First-principles data

With r2SCAN+rVV10, we obtain for the band of the bend of OH bonded to Si (mixed with the Si-O stretch of OH bonded to Si; motion of the slab's own bonds; the higher in wavenumber of 2 such; 4 modes per cell) on α-cristobalite SiO2(101) with a single-silanol density of 4.9 nm⁻² (1.6 nm² cell) (remark: such values missed their lab check in r2SCAN+rVV10) a lowest harmonic frequency in the band of 981 cm⁻¹ and a harmonic frequency ω of the band's highest-frequency mode of 986 cm⁻¹.

With r2SCAN+rVV10, we obtain for the band of the rock of GeH3 bonded to Ge (4 modes per cell) at the reacting site after the step Ge2H6(g) → GeH3* + GeH3* (at two bonded surface atoms (bare Ge and bare Ge)) on otherwise H-covered Si(110) (1.3 nm² cell) (remark: the product may have lower forms) a lowest harmonic frequency in the band of 458 cm⁻¹ and a harmonic frequency ω of the band's highest-frequency mode of 480 cm⁻¹.